GGA-PBEsol gives Fe$_{6}$ScAlN (P4mm) (1 + 1 superlattice) a volumetric mass density of 6.968 g/cm³, an average nearest-neighbor distance of 2.172 angstrom, a unit-cell edge length a of 3.759 angstrom, a unit-cell edge length c of 7.099 angstrom, a mean separation ⟨d⟩ between scandium and its 12 closest neighbors of 2.674 angstrom and a mean separation ⟨d⟩ between aluminum and its 12 closest neighbors of 2.552 angstrom. LDA gives NbMoN$_{2}$ (P6$_{3}$/mmc) a DOS within ~0.4 eV of E$_{F}$ of 0.296 states/eV per atom.